DFT results

At the HSE06 hybrid DFT level, an O vacancy with added Cl near the interface of amorphous SiO2 on amorphous InGaZnO4 (6.4 Å into the amorphous InGaZnO4 from interface 1) (remark: one site in one model; a nearby site is lower; a lower state of another sort isn't counted; a lower structure may be missing; not checked against measurements) shows an energy gain on capture of a free Cl atom (positive if bound), Fermi level at the a-InGaZnO₄ valence band maximum of 0.61 eV, a binding energy of Cl relative to a free Cl atom (positive if bound), Fermi level at midgap of amorphous InGaZnO₄ of 1.92 eV and an energy gain on capture of a free Cl atom (positive if bound), Fermi level at the a-InGaZnO₄ conduction band minimum of 3.23 eV.